DFT-r2SCAN predicts that Pt on Si's site in diamond cubic Si [Fd-3m] (charge 0) (remark: such values missed their lab check; the ground state's spin is unsure; one k-point can split like atoms by about 0.3 eV; the frozen core may make Si's shifts 10 to 20% too large) has an initial-state Si 2p binding-energy shift from the perfect crystal (one atom 2.3 Å from the defect's centre, the 3rd highest in value of 3 sorts there) of -0.62 eV, an initial-state Si 2p binding-energy shift from the perfect crystal (one atom 2.3 Å from the defect's centre, the 2nd highest in value of 3 sorts there) of 0.25 eV, an initial-state Si 2p binding-energy shift from the perfect crystal (mean over 2 atoms 2.3 Å from the defect's centre, the highest in value of 3 sorts there) of 0.33 eV, an initial-state Si 2p binding-energy shift from the perfect crystal (one atom 3.7 Å from the defect's centre) of -0.12 eV, an initial-state Si 2p binding-energy shift from the perfect crystal (mean over 2 atoms 3.8 Å from the defect's centre, the lower in value of 2 sorts there) of -0.15 eV and an initial-state Si 2p binding-energy shift from the perfect crystal (mean over 6 atoms 3.8 Å from the defect's centre, the higher in value of 2 sorts there) of 0.08 eV.